DFT results

Compound  Symmetry  Case  Theory  Result
cubic LaPdSi  P2₁3  strontium atom occupying a lanthanum lattice site, 1 out of 8  r2SCAN  cell length a 6.472 angstrom; average nearest-neighbor distance at the 20-coordinate dopant site 3.638 angstrom; relative change in volume per atom 0.116 %
rhombohedral Zr₄NbC₂N₃  R3m  -  r2SCAN  cell length a 3.264 angstrom; c-axis length 39.62 angstrom